Simulation summary

HSE06 gives the (01-18) surface of CuPt-ordered InGaP2 (space group R3m) (ending in InGaP over P, from the bulk band edges) an ionization energy of 5.40 eV.
r2SCAN gives the (110) face of GaZn2AgO4 (space group I-42m) (O termination above 2 Zn, from the bulk band edges) an ionization energy of 6.10 eV.